Simulation summary

Formula  System  Theory  Remark  min E_seg vs. substitutional solute in bulk Ru (E_seg < 0: segregation favored) [eV]
F at the [1-210](10-12) STGB in hcp Ru (tilt axis [1-210], boundary plane (10-12))  one impurity atom per 0.69 nm²  RPBE  the same calculation in r2SCAN missed its lab check  -1.03